DFT results

crystal & space group & method & C33 [GPa] & C44 [GPa] & Hill-averaged Poisson ratio & longitudinal wave speed c$_{L}$ in a polycrystal [km s⁻¹] & transverse sound velocity v$_{t}$ of the polycrystalline aggregate [km s⁻¹] & Debye temperature from elastic constants [K] \\
\hline
ZnCu$_{2}$La$_{3}$ & P4/mmm & PBEsol & 71.08 & 26.74 & 0.341 & 3.450 & 1.695 & 197.0 \\